Simulation summary

When a (1 1 0)-oriented MnPd4 surface [No. 87] (thickness t = 8.6 Å) is calculated with DFT (PBEsol) (remark: not the ground state), the surface energy σ is 2.07 J/m2. When the (100) surface of CaNi4Sb2 [P42/mnm] (7.5 Å film) is calculated with DFT (r2SCAN), the surface energy σ is 1.05 J/m2. We ran r²SCAN+rVV10 on a (11-20)-oriented KBiSSe surface [No. 160] (thickness t = 10.4 Å) and found that its surface energy σ is 0.56 J/m2. We ran hybrid DFT (HSE06) on a (0 1 0)-oriented barium magnesium fluoride surface [No. 63] (thickness t = 7.2 Å) and found that its surface energy σ is 0.27 J/m2.